First-principles data

With optB88-vdW on rev-vdW-DF2 geometries, we obtain for an ordered monolayer of the carboxylic acid C9H18O2 (R-COOH → RCOO* + ½ H2, R = octyl) on Mo(110) (clean surface) (4.09 molecules per nm², 2 per cell) (remark: not checked against measurements; a carboxylate has bent over, and binds through its carbon too) a SAM formation energy per molecule vs the unfunctionalized surface and gas-phase precursor (negative if exothermic) of -3.20 eV.

With BEEF-vdW on rev-vdW-DF2 geometries, we obtain for an ordered monolayer of the thiol C12H23F3S (R-SH → RS* + H*, R = 12,12,12-trifluorododecyl, H* on a surface anion) on pristine m-HfO2(001) (3.79 molecules per nm², 1 per cell) (remark: not checked against measurements) a SAM formation energy per molecule vs the unfunctionalized surface and gas-phase precursor (negative if exothermic) of -1.54 eV.

With rev-vdW-DF2, we obtain for an ordered monolayer of the thiol C12H26S (R-SH → RS* + ½ H2, R = dodecyl) on bare W(110) (4.04 molecules per nm², 2 per cell) (remark: not checked against measurements) a SAM formation energy per molecule vs the unfunctionalized surface and gas-phase precursor (negative if exothermic) of -3.34 eV, an areal reaction energy ΔE/A (uncoated surface and gas as reference, ΔE < 0 favorable) of -13.5 eV/nm² and a surface work function prior to functionalisation of 5.07 eV.

With BEEF-vdW on rev-vdW-DF2 geometries, we obtain for an ordered monolayer of the phosphonic acid C10H6F17O3P (R-PO(OH)2 → RPO3* + H2, R = 1H,1H,2H,2H-perfluorodecyl) on Cu(111) (clean surface) (2.6 molecules per nm², 1 per cell) (remark: not checked against measurements) a SAM formation energy per molecule vs the unfunctionalized surface and gas-phase precursor (negative if exothermic) of -0.95 eV and a surface work function prior to functionalisation of 4.99 eV.

With optB88-vdW on rev-vdW-DF2 geometries, we obtain for an ordered monolayer of the carboxylic acid C19H38O2 (R-COOH → RCOO* + H*, R = octadecyl, H* on a surface anion) on pristine Cu2O(111) (4.84 molecules per nm², 3 per cell) (remark: not checked against measurements; a non-stoichiometric surface may be more stable; not every molecule is bonded to the surface; protons moved, so the layer isn't quite the equation's product; includes a rearrangement of the surface) a SAM formation energy per molecule vs the unfunctionalized surface and gas-phase precursor (negative if exothermic) of -3.49 eV.

With r²SCAN+rVV10 on rev-vdW-DF2 geometries, we obtain for an ordered monolayer of the phosphonic acid C18H39O3P (R-PO(OH)2 → RPO3H* + ½ H2, R = octadecyl) on Au(111) (clean surface) (4.58 molecules per nm², 1 per cell) (remark: not checked against measurements; without the herringbone reconstruction) a SAM formation energy per molecule vs the unfunctionalized surface and gas-phase precursor (negative if exothermic) of -2.09 eV and a surface work function prior to functionalisation of 5.25 eV.

Calculations on an ordered monolayer of the carboxylic acid C3H6O2 (R-COOH → RCOO* + ½ H2, R = ethyl) on bare Ru(0001) (3.97 molecules per nm², 1 per cell) with BEEF-vdW on rev-vdW-DF2 geometries (remark: not checked against measurements) yield a SAM formation energy per molecule vs the unfunctionalized surface and gas-phase precursor (negative if exothermic) of -1.13 eV and a surface work function prior to functionalisation of 5.23 eV.

With optB88-vdW on rev-vdW-DF2 geometries, we obtain for an ordered monolayer of the phosphonic acid C4H11O3P (R-PO(OH)2 → RPO3H* + H*, R = butyl, H* on a surface anion) on clean anatase TiO2(101) surface (2.58 molecules per nm², 1 per cell) (remark: not checked against measurements) a SAM formation energy per molecule vs the unfunctionalized surface and gas-phase precursor (negative if exothermic) of -2.81 eV.

With r²SCAN+rVV10 on rev-vdW-DF2 geometries, we obtain for an ordered monolayer of the silanetriol C11H26O4Si (O-H* + R-Si(OH)3 → O-Si(OH)2R* + H2O, R = 11-hydroxyundecyl) on α-Al2O3(0001) hydroxylated to 15.3 bridge-bonded OH per nm² (3.41 molecules per nm², 2 per cell) (remark: not checked against measurements; the silanes aren't cross-linked) a SAM formation energy per molecule vs the unfunctionalized surface and gas-phase precursor (negative if exothermic) of -1.29 eV.

Calculations on an ordered monolayer of the sulfonic acid C4H10O3S (R-SO3H → RSO3* + ½ H2, R = butyl) on Co(0001) (clean surface) (3.81 molecules per nm², 1 per cell) with r²SCAN+rVV10 on rev-vdW-DF2 geometries (remark: not checked against measurements) yield a SAM formation energy per molecule vs the unfunctionalized surface and gas-phase precursor (negative if exothermic) of -1.65 eV and a surface work function prior to functionalisation of 5.11 eV.

Calculations on an ordered monolayer of the thiol C11H24OS (R-SH → RS* + H*, R = 11-hydroxyundecyl, H* on a surface anion) on bare monoclinic WO3(001) (1.84 molecules per nm², 1 per cell) with BEEF-vdW on rev-vdW-DF2 geometries (remark: not checked against measurements; protons moved, so the layer isn't quite the equation's product) yield a SAM formation energy per molecule vs the unfunctionalized surface and gas-phase precursor (negative if exothermic) of -1.26 eV.